First-principles data

We ran BEEF-vdW on Ge substituting for Ga in MnAu2Ga (Fm-3m) (1 in 8) and found that its DOS near EF (about ±0.4 eV) is 0.417 states/eV per atom, its spin polarisation of the electronic states near the Fermi level is -25.61 % and its largest atomic spin magnetic moment is 4.023 Bohr magnetons.
We ran hybrid DFT (HSE06) on a substitutional sulfur impurity at the oxygen site in Ba1 La1 O1 (#129) (1 in 8) and found that its substitutional energy is 3.56 eV.